DFT-r2SCAN gives MoFeSn [F-43m] a nearest neighbours (Fe–Sn) of 2.53 Å and a nearest neighbours (Mo–Fe) of 2.53 Å.
DFT-r2SCAN gives SrPt [Cmcm] a nearest neighbours (Pt–Pt) of 2.74 Å and a nearest neighbours (Sr–Pt) of 3.17 Å.